Simulation summary

hydroxylated hexagonal La2O3(0001), with 10.0 OH per nm², reaction O-AlMeCl* + H2O → O-AlCl(OH)* + CH4 (co-reactant's ligand exchange; following O-H* + AlMe2Cl → O-AlMeCl* + CH4; the grafted Al is bonded to one O and one OH of the surface), 1.20 nm² cell by r2SCAN+rVV10 (remark: the saddle covers only a later part of the step) → QTAIM (Bader) charge of the reacting Al atom at the transition state 2.52 e, QTAIM (Bader) charge of the reacting C atom at the transition state -0.59 e